DFT results

Task: estimate the r2SCAN meta-GGA result for an extra C atom in amorphous W4N (in one cell, at the most stable site, with nearby atoms W 2.14, W 2.14, W 2.17, W 2.26, W 2.29, W 2.42, W 2.43 Å away, without zero-point energy) (remark: not checked against measurements; a learned potential made the glass).
Answer: solution energy at the most stable site (per atom, from diamond) -1.09 eV

Q: What does PBEsol on rescaled r2SCAN geometries give for an added nitrogen atom in amorphous Ta50C25N25 (in one cell, at the most stable site, with nearby atoms Ta 2.00, Ta 2.11, Ta 2.24, Ta 2.35, Ta 2.37 Å away, without zero-point energy) (remark: not checked against measurements; a most stable site has a host atom moved to another place, and a lower one may have been missed; a learned potential made the glass)?
A: The solution energy at the most stable site (per atom, from N2 gas) is -1.85 eV.

Q: What does PBEsol on rescaled r2SCAN geometries give for an extra F atom in amorphous Hf41Si11N48 (in one cell, at the most stable site, with nearby atoms Hf 2.07, Hf 2.18, N 2.77 Å away, without zero-point energy) (remark: not checked against measurements; a most stable site has a host atom moved to another place, and a lower one may have been missed; a learned potential made the glass)?
A: The solution energy at the most stable site (per atom, from F2 gas) is -4.88 eV.

Task: estimate the RPBE on rescaled r2SCAN geometries result for an added carbon atom in amorphous Ti47N33O20 (in one cell, at the most stable site, with nearby atoms Ti 2.04, Ti 2.08, Ti 2.11, Ti 2.13, Ti 2.18, Ti 2.29 Å away, without zero-point energy) (remark: not checked against measurements; a site's energy may be too low, if the glass itself settled; a most stable site has a host atom moved to another place, and a lower one may have been missed; a learned potential made the glass).
Answer: solution energy at the most stable site (per atom, from diamond) -0.80 eV

Q: What does PBEsol on rescaled r2SCAN geometries give for an added chlorine atom in amorphous Ir45Ta55 (in one cell, at the most stable site, with nearby atoms Ta 2.47, Ta 2.53, Ta 2.55, Ir 2.65, Ta 2.70 Å away, without zero-point energy) (remark: not checked against measurements; a most stable site has a host atom moved to another place, and a lower one may have been missed; a learned potential made the glass)?
A: The solution energy at the most stable site (per atom, from Cl2 gas) is 0.74 eV.

Task: estimate the PBEsol on rescaled r2SCAN geometries result for an added fluorine atom in amorphous W4N (in one cell, at the most stable site, with nearby atoms W 2.12, W 2.17, W 2.28 Å away, without zero-point energy) (remark: not checked against measurements; a cell of the glass isn't fully settled; a learned potential made the glass).
Answer: solution energy at the most stable site (per atom, from F2 gas) -2.53 eV

Task: estimate the RPBE on rescaled r2SCAN geometries result for an added oxygen atom in amorphous ZrB2 (in one cell, at the most stable site, with nearby atoms Zr 2.15, Zr 2.16, Zr 2.16, Zr 2.30, Zr 2.49 Å away, without zero-point energy) (remark: not checked against measurements; a most stable site has a host atom moved to another place, and a lower one may have been missed; a learned potential made the glass).
Answer: solution energy at the most stable site (per atom, from triplet O2 gas) -3.30 eV

Q: What does r2SCAN meta-GGA give for an added fluorine atom in amorphous W36Si14N50 (in one cell, at the most stable site, with nearby atoms Si 1.62, Si 2.47, N 2.53 Å away, without zero-point energy) (remark: not checked against measurements; the glass itself settled at a site, which makes this unsure; a most stable site has a host atom moved to another place, and a lower one may have been missed; a learned potential made the glass)?
A: The solution energy at the most stable site (per atom, from F2 gas) is -4.64 eV.